Simulation summary

We ran LDA on Ga2TeS (R3m) and found that its average DOS within approximately ±0.2 eV of the Fermi level is 0.265 states/eV per atom and its average band velocity magnitude at E_F is 6.983 10⁵ m/s. We ran HSE06 on cubic Nb3Pd (Pm-3n, no. 223) and found that its average DOS within approximately ±0.2 eV of the Fermi level is 0.882 states/eV per atom, its Voigt–Reuss–Hill shear modulus is 84.87 GPa, its VRH Young's modulus is 223.5 GPa, its elastic stiffness c11 is 386.1 GPa, its elastic stiffness c12 is 111.5 GPa and its elastic stiffness c44 is 60.86 GPa. When tetragonal Zr2AuGa (P4/mmm, no. 123) is calculated with LDA, the average DOS within approximately ±0.2 eV of the Fermi level is 0.771 states/eV per atom and the average band velocity magnitude at E_F is 4.184 10⁵ m/s. When tetragonal Nb3Ti4Mo (P4/mmm, no. 123) is calculated with optB88-vdW, the average DOS within approximately ±0.2 eV of the Fermi level is 1.913 states/eV per atom. We ran HSE06 on trigonal IrAg2CuAl4 (P3m1, no. 156) (+1.6% strain along [11-20], no Poisson relaxation) and found that its average DOS within approximately ±0.2 eV of the Fermi level is 0.198 states/eV per atom, its energy difference ΔE with respect to the unstrained lattice is 2.603 meV atom⁻¹ and its longitudinal stress in uniaxial tension (+) or compression (−) is 3.117 GPa. When monoclinic HfPd (P21/m, no. 11) is calculated with r²SCAN+SOC, the average DOS within approximately ±0.2 eV of the Fermi level is 0.582 states/eV per atom and the average band velocity magnitude at E_F is 3.279 10⁵ m/s. When tetragonal Fe3Ni4Ge (P4/mmm, no. 123) (P = 8 GPa) is calculated with vdW-DF2, the average DOS within approximately ±0.2 eV of the Fermi level is 0.723 states/eV per atom, the spin polarisation of the electronic states near the Fermi level is -50.19 % and the maximum local spin moment is 2.619 μB. We ran r²SCAN+SOC on rhombohedral VZn3Ga3 (R-3m, no. 166) and found that its average DOS within approximately ±0.2 eV of the Fermi level is 0.250 states/eV per atom. We ran HSE12 on rhombohedral SrNiAuCd (R3m, no. 160) and found that its average DOS within approximately ±0.2 eV of the Fermi level is 0.368 states/eV per atom and its average band velocity magnitude at E_F is 7.881 10⁵ m/s. When TiMoS3Se (Cm) is calculated with vdW-DF-cx+SOC, the average DOS within approximately ±0.2 eV of the Fermi level is 0.580 states/eV per atom. When rhombohedral Y2MoAl3 (R-3m, no. 166) (lattice fixed to that of Sc2MoAl3) is calculated with rMS-RPBEl, the average DOS within approximately ±0.2 eV of the Fermi level is 0.691 states/eV per atom. When orthorhombic Ga3AlAsBi3 (Pmm2, no. 25) is calculated with BLYP, the average DOS within approximately ±0.2 eV of the Fermi level is 0.052 states/eV per atom. We ran PBEsol on ZnNbF6 (P312) (+1.6% biaxial strain in the (0001) plane) and found that its average DOS within approximately ±0.2 eV of the Fermi level is 1.592 states/eV per atom, its energy difference ΔE with respect to the unstrained lattice is 1.531 meV atom⁻¹ and its average of the two in-plane principal stresses (tension taken as positive) is 0.966 GPa. When monoclinic Pb3Se4 (C2/m, no. 12) (lattice fixed to that of Sn3Se4) is calculated with HSE06, the average DOS within approximately ±0.2 eV of the Fermi level is 0.361 states/eV per atom. When cubic YZrF6 (Fm-3m, no. 225) is calculated with PBEsol, the average DOS within approximately ±0.2 eV of the Fermi level is 0.849 states/eV per atom, the Voigt–Reuss–Hill shear modulus is 22.07 GPa, the VRH Young's modulus is 60.86 GPa, the elastic stiffness c11 is 224.8 GPa, the elastic stiffness c12 is 13.32 GPa and the elastic stiffness c44 is 0.82 GPa. When YPd4CuGa2 (P4/mmm) is calculated with r²SCAN+SOC, the average DOS within approximately ±0.2 eV of the Fermi level is 0.494 states/eV per atom.